Calculations on α-elemental tin (space group Fd$\bar{3}$m) with r2SCAN yield a ΔE with respect to the β-tin structure of -122.8 meV per atom.
Calculations on magnesium metagermanate (MgGeO$_3$) (space group C2/m) ((001) plane strained biaxially by -3%) with PBEsol (remark: doubtful) yield a directional harmonic mean hole mass ⟨1/m$_h$*⟩⁻¹ of 3.711 m_0.
Calculations on a sheet of FeBr2 (on the lattice of CuBr2) with HSE06 yield a net magnetic moment μ of 1.33 μB per atom.
With HSE06, we obtain for LiCu$_3$O$_2$ (space group Pn$\bar{3}$m) a calculated energy gap of 0.00 eV.